First-principles data

InYFr2I6 (space group Fm-3m); DFT-HSE06; formation energy -1.49 eV/atom
C3ClN (space group P21/m); HSE06+D3; theoretical band gap 5.15 eV
Cd3Sn2STe4 (space group R3m); DFT-HSE06 (remark: without LO-TO splitting); highest zone-center phonon frequency 240 cm-1
ZnTl2La3 (space group P-3m1); DFT-r2SCAN; density of states within about 0.4 eV of the Fermi level 0.858 states/eV per atom; energy of mixing from LaTl and LaZn in the Pm-3m structure 14.08 meV/atom
AuAgIr2Lu4C2 (space group I4/mmm); DFT-r2SCAN; volume 18.0 Å³/atom
Lu3O4Br (space group P4/mmm); HISS; theoretical band gap 3.06 eV
Al2Co3Mo3 (space group R32), pressure: 4 GPa; EAM (force field); volume 14.4 Å³/atom
TiAg2 (space group P6/mmm); EAM (force field); volume 17.8 Å³/atom
magnesium sulfide (space group R3m), cell parameters taken from MgSe; DD-RSH-CAM; theoretical band gap 4.61 eV
Sr2N2Cl (space group C2/c), -3% biaxial strain in the (001) plane, other dimensions held; MACE-MPA-0 (machine-learned potential); lowest optical phonon at the zone centre (negative if imaginary) 86.79 cm⁻¹
Ta5Nb3 (space group P4/mmm); DFT-PBEsol; volume 17.6 Å³/atom
C40 VSi2 (space group P6222); AM05; density of states within about 0.2 eV of the Fermi level 0.580 states/eV per atom
AlYSc4N6 (space group Amm2); DSH; theoretical smallest direct gap 1.569 eV
germanium nitride (space group I-43d); PET-MAD-S 1.6 (machine-learned potential); volume 11.2 Å³/atom
Y2AgAu (space group Fm-3m); DFT-PBEsol; longitudinal speed of sound in a polycrystal 3.826 km/s; transverse speed of sound in a polycrystal 1.918 km/s; elastic Debye temperature 226.5 K
Ni2NbW6Ta3 (space group Immm); DFT-PBEsol; volume 15.5 Å³/atom
MgYIr2In2 (space group P-3m1); DFT-r2SCAN; volume 19.8 Å³/atom
Ni2Sr2SiGe5 (space group Amm2); DFT-PBEsol; volume 18.3 Å³/atom
TaV4 (space group I4/m); DFT-PBEsol; elastic constant C33 287.7 GPa; elastic constant C44 23.90 GPa; highest zone-centre vibration of the computed cell 224.6 cm⁻¹; Poisson's ratio (Hill average) 0.417; longitudinal speed of sound in a polycrystal 5.147 km/s; transverse speed of sound in a polycrystal 1.939 km/s
ScGaAl2N4 (space group P4mm), at 4 GPa; PET-MAD-S 1.6 (machine-learned potential); mean lattice thermal conductivity at 300 K 9.343 W/(m K); lattice thermal conductivity across the c axis at 300 K 9.719 W/(m K); lattice thermal conductivity along the c axis at 300 K 8.591 W/(m K); mean lattice thermal conductivity at 300 K with a single isotope of each element 9.365 W/(m K)
Sn4PbMgSeS5 (space group Pm); MACE-MPA-0 (machine-learned potential); volume 25.3 Å³/atom
Al3Cu2IrY3 (space group P-62m); DFT-r2SCAN; resistivity from phonons at 300 K (in the basal plane) 134.1 μΩ cm; resistivity from phonons at 300 K (along c) 59.85 μΩ cm; electron-phonon coupling constant λ 1.014; electrons' mean free path at 300 K 2.177 nm
Al2SeSBr2 (space group P-1); r2SCAN+D3(BJ); theoretical band gap 3.70 eV
wurtzite CdSe (space group P63mc); DFT (LDA); theoretical smallest direct gap 0.615 eV; vs experiment: band gap = 1.73 eV (bulk)